Calculated properties

When the reaction Ni(CH2CHCH2)Cp(g) + SiH2Cl2(g) → NiSi(s) + 8/5 CpH(g) + 1/5 H2(g) + 2 HCl(g) is calculated with optB88-vdW//rev-vdW-DF2 (remark: this method missed its lab check, putting depositions too far uphill), the reaction energy without zero-point or thermal corrections is 0.37 eV, the reaction Gibbs energy at 200 °C with all gaseous species at partial pressures of 1 bar is -0.79 eV, the reaction Gibbs energy at 300 °C with all gaseous species at partial pressures of 1 bar is -1.01 eV and the reaction Gibbs energy at 400 °C with all gaseous species at partial pressures of 1 bar is -1.23 eV.
When the intermediate in the aqueous cleavage of the Y-O bond of YCl2(H2O)-OY(OH)2(H2O) (a cluster model of Y2O3) by HF with H3O⁺ (3 further explicit waters, etchant at 1 mol/L, its parts already together, a path on which the metal first binds the new group; at this point: with the bond whole and a new group other than water on the metal) is calculated with B3LYP-D4/C-PCM, the Y–O distance to the leaving group is 2.254 Å, the internuclear separation R(Y–F) of the new bond is 2.139 Å and the angle subtended at the central atom by the added group and the leaving group is 100 °.
When an O atom (neighbours Ga at 1.86 Å (which has 3 O), Ga at 1.94 Å (5 O), In at 2.07 Å (7 O); 3.32 Å from the defect) at an O vacancy (charge 0; the missing O was bonded to 1 In and 2 Ga; nearest metals Ga at 1.6 Å, In at 1.6 Å, Ga at 2.7 Å, Ga at 3.0 Å and In at 3.2 Å) in amorphous indium-gallium oxide (1:1 In:Ga) (1 eV smearing, energy calibration from the experimental ZnO peak position) is calculated with LAK with a full core hole on r2SCAN geometries (remark: such values missed their lab check; a learned potential made the glass), the O K-edge absorption threshold (taken at a cross-section of 0.25 Mb) is 532.00 eV, the center of gravity of the O K-edge absorption from 528 to 548 eV is 539.00 eV, the energy position of peak 1 of 3 in the O K-edge X-ray absorption near-edge structure is 533.1 eV, the O K-edge NEXAFS peak energy (2nd peak out of 3) is 536.7 eV and the photon energy at the 3rd of 3 O K-edge absorption maxima is 539.9 eV.
We ran r2SCAN+rVV10 on an Al atom (in C4H10AlO; bonded to O and C, and to O of the surface) of reacted AlMe2(OiPr) (split into C4H10AlO (on O) and CH3 (on Si)) on amorphous SiO2 with 4.1 OH per nm² (coverage 0.69 per nm²) (remark: one small patch, and a learned potential made the glass; the surface is metastable, as it has a lower form; other products may be lower) and found that its bond distance R(Al–O) is 1.71 Å, its bond distance R(Al–C) is 1.93 Å, its r(Al_ads–O_surf) is 1.70 Å and its height h above the top non-H atom of the adsorbate-free slab is 0.5 Å.
We ran rev-vdW-DF2 on the reaction IrO(cod)* → Ir(cod)* + O* on Ir(211) (cod: 1,5-cyclooctadiene) and found that its d_TS(Ir-O), breaking bond is 2.77 Å, its magnitude of the TS imaginary frequency with the slab atoms held fixed is 120 cm-1, its net adsorbate charge at the transition state from Bader analysis is -0.38 e and its ΔZPE‡ (forward) is 0.01 eV.
We ran DFT (PBEsol) on the tetragonal polymorph of HfO₂ (P42/nmc) (on a (001) polar-phase template at 0% epitaxial strain, each phase in its own minimum-energy orientation) (remark: the same calculation in r2SCAN+rVV10 missed its lab check; functionals disagree widely) and found that its orientationally averaged static dielectric constant, clamped cell is 98.8, its static ε_zz at fixed strain, z along the film normal and the fourfold axis normal to z is 144.3, its lowest eigenvalue of the clamped static dielectric tensor is 17.6, its intermediate principal value of the clamped static dielectric tensor is 134.4 and its ε_max^S (static, largest principal value) is 144.3.
We ran r2SCAN meta-GGA on Be-substituted InAs (F-43m, 1.56% Be occupancy on the In site, 2.8×10²⁰ cm⁻³) (neutral dopants in a periodic supercell, lattice constants fixed at the undoped r2SCAN+rVV10 values, without SOC) (remark: not checked against measurements) and found that its E_V − E_F (undoped host with the same number of holes in jellium) is 0.115 eV.
When Pt(cyclo[C(CH2)CHCHCHCH])(CH3)3 adsorbed on Si-terminated PtSi(011) (axes b < a < c) is calculated with rev-vdW-DF2 (remark: a pose with a barely broken bond is lower; some starts fell apart, so it may be short-lived), the net Bader charge of the adsorbate is -0.56 e, the Δφ on adsorption at 1.58 nm² per adsorbate is -1.04 eV and the harmonic ν_max of the adsorbate is 3135 cm-1.
When Ta on B's site in zinc-blende BP (space group F-43m) (charge +2, Ta relaxed off the site, no free-carrier scattering, 1e20 defects/cm³) is calculated with r2SCAN + T-matrix and Boltzmann transport (remark: this method missed its lab check on dopants that give free carriers), the ⟨τ_ph-def⁻¹⟩ at 1.5 THz (IFC perturbation only) is 0.11 ns⁻¹, the ⟨τ_ph-def⁻¹⟩ at 2 THz (IFC perturbation only) is 0.36 ns⁻¹, the ⟨τ_ph-def⁻¹⟩ at 3 THz (IFC perturbation only) is 1.9 ns⁻¹, the ⟨τ_ph-def⁻¹⟩ at 4 THz (IFC perturbation only) is 6.9 ns⁻¹, the ⟨τ_ph-def⁻¹⟩ at 6 THz (IFC perturbation only) is 74 ns⁻¹ and the ⟨τ_ph-def⁻¹⟩ at 8 THz (IFC perturbation only) is 160 ns⁻¹.
We ran r2SCAN+rVV10 on initially bare amorphous Al2O3, after adsorbing 5.4 HF per nm² (1.11 nm² cell) (remark: a rebuilt layer, which a real surface needn't reach; one patch of a glass that a learned potential made; the slab may be too thin) and found that its E_v of the slab's upper half relative to E_vac is -6.47 eV and its LUMO level of the upper half of the slab relative to vacuum is -2.04 eV.
We ran r2SCAN meta-GGA on Na replacing Zn (Na(Zn)) in ZnInGaO₄ (space group R3m) (ordered cell, defect charge -1) and found that its on-site IFC of Na (softest axis) is 6.8 eV/Å², its middle eigenvalue of the on-site force-constant matrix of Na is 6.8 eV/Å² and its largest eigenvalue of the on-site force-constant matrix of Na is 8.1 eV/Å².
We ran rev-vdW-DF2 on atomic H adsorbed on bare Mo(110) (coverage 0.89 per nm²) (remark: the same calculation in r2SCAN+rVV10 missed its lab check) and found that its E_slab+ads − E_slab − E_ads,free is -3.14 eV and its adsorption energy relative to ½ H₂ is -0.71 eV.
When a surface Al atom (bonded to 6 Ni and 4 Al, and to C of the adsorbate; 0.1 Å below the adsorbate-free surface's top heavy atom; one of 2 alike) beside intact adsorbed C2H2 on clean NiAl(110) (θ = 1.08 nm⁻²) is calculated with r2SCAN ΔSCF on r2SCAN+rVV10 geometries (remark: its lab check passed, but had no case like this; its calibration, in a metal, may not carry over), the aluminum 2p3/2 electron binding energy below the Fermi level after calibration against a single experimental peak is 72.34 eV.
When As_N substitutional defect at the 180° DW on (10-10) in wz-AlN (zigzag IDB* wall, defect charge q = 0, A_wall = 185 Å² per defect, flat-wall switching path) is calculated with PBEsol on r2SCAN+rVV10 geometries (remark: not checked against measurements), the barrier to the wall stepping through the defect in the more favourable direction is 5.432 eV, the energy barrier for the domain wall to step through the defect in the harder direction is 5.536 eV, the overall energy barrier for the domain wall to pass the defect, easier direction is 5.640 eV, the overall migration barrier of the domain wall past the defect in the harder direction is 5.649 eV and the domain-wall propagation barrier in the absence of the defect, at equal wall area is 5.594 eV.
We ran r2SCAN-D4//ωB97X-D3(BJ) on the gas-phase dissociative ionization e⁻ + GaMe(vinyl) → Ga(vinyl) + CH3⁺ + 2 e⁻ (remark: not checked against measurements) and found that its thermochemical threshold at 0 K is 11.55 eV.
We ran r2SCAN-D4//ωB97X-D3(BJ) on the gas-phase dissociative electron attachment e⁻ + ZrCl2(OMe) → ZrCl(OMe)⁻ + Cl (remark: not checked against measurements) and found that its thermochemical threshold at 0 K is 4.61 eV.
We ran B2GP-PLYP-D3(BJ)//ωB97X-D3(BJ) on the gas-phase reaction e + ZnCl(NSi₂H₆) → ZnCl + NSi₂H₆⁺ + 2e with rearrangement of the cation (remark: not checked against measurements) and found that its thermochemical threshold at 0 K is 9.64 eV.
We ran r2SCAN+rVV10//rev-vdW-DF2 on Ti(NH₂)Cl₂* + H* → Ti(NH₂)Cl* + HCl* on TiN(100) (N/Ti termination) (remark: the same calculation in rev-vdW-DF2 missed its lab check; only an estimate, as no saddle converged; a reactant or product has no intact minimum) and found that its ΔE‡ from the separately adsorbed reactants is 2.28 eV.
When the gas-phase ion-pair formation e⁻ + Mo(EtCp)2 → Mo(EtCp)⁺ (rearranged) + EtCp⁻ + e⁻ is calculated with r2SCAN-D4//ωB97X-D3(BJ) (remark: not checked against measurements), the thermochemical threshold at 0 K is 9.28 eV.
When substitutional Rh (Rh(Ge)) in Ge-I is calculated with DD-RSH-CAM (remark: an unsure finite-size correction; unreliable, as a larger cell changes the relaxation energy greatly; this method missed its lab check on levels), the avg. phonon energy (e⁻ capture at q = 0) is 17 meV.
When Au on Si's site next to N on Si's site in diamond cubic Si (space group Fd-3m) (charge 0, spin 1, about C3v symmetry, nucleus: Si with 4 Si at 2.36 Å, 5.9 Å from the atom with the most spin, mean of 3 alike) is calculated with HSE06 hybrid DFT (remark: the ground state is unsure), the net spin within the atom's Voronoi cell is 0.019 electrons, the s-projected spin magnetization within the atom's PAW sphere is 0.001 electrons and the local p-channel spin population (PAW-sphere projection) is 0.008 electrons.
We ran PBE0-D3(BJ)//ωB97X-D3(BJ) on the gas-phase dissociative electron attachment e⁻ + Rh(Me-amd)(C2H4) → Rh(C2H4)⁻ + Me-amd (Me-amd: N,N'-dimethylacetamidinato) (remark: not checked against measurements) and found that its thermochemical threshold at 0 K is 2.56 eV.
We ran PBE0-D3(BJ) on gaseous AlF and found that its electric dipole moment is 1.47 D, its HOMO level is -7.19 eV, its calculated E_LUMO − E_HOMO is 5.79 eV, its zero-point vibrational energy (ZPVE) is 4.7 kJ mol⁻¹, its standard molar entropy S°_m(298 K) is 215 J/(mol K) and its wavenumber of the strongest IR-active mode in the harmonic approximation is 778 cm-1.
We ran rev-vdW-DF2 on Ti(N(CH3)2)2Cl2 adsorbed on Al-terminated Al3Ti(110) (remark: this method missed its lab check on binding energies) and found that its free energy of adsorption with harmonic vibrational contributions at 200 °C and 10 Pa is -0.40 eV, its free energy of adsorption with harmonic vibrational contributions at 300 °C and 10 Pa is -0.05 eV and its free energy of adsorption with harmonic vibrational contributions at 400 °C and 10 Pa is 0.31 eV.